Calculated properties

We ran PBEsol on HSE06 geometries on As on Si's site next to Mg on Si's site in 4H-SiC (P63mc) (4H polytype, charge 0, spin 1/2, on the quasi-cubic site of Si and the quasi-cubic site of Si, about C1 symmetry, nucleus: Si with 4 C at 1.85 to 1.89 Å, 1.85 Å from the atom with the most spin, the lower in isotropic coupling's size of 2 such) (remark: the isotropic part lacks core polarization) and found that its ²⁹Si isotropic hyperfine coupling constant is 16.9 MHz and its ²⁹Si dipolar hyperfine coupling T (A∥ = a$_{iso}$ + 2T) is 0.27 MHz.
We ran r2SCAN on HSE06 geometries on the $\mathrm{Bi_{Si}}$–$\mathrm{C_{Si}}$ complex in diamond cubic Si (#227) (charge 0, spin 1/2, about C3v symmetry, nucleus: Si with 3 Si at 2.33 to 2.34 Å and 1 Bi at 2.65 Å, 4.42 Å from the atom with the most spin, mean of 3 alike) (remark: the isotropic part lacks core polarization) and found that its ²⁹Si isotropic hyperfine coupling constant is -27.1 MHz and its ²⁹Si dipolar hyperfine coupling T (A∥ = a$_{iso}$ + 2T) is -8.78 MHz.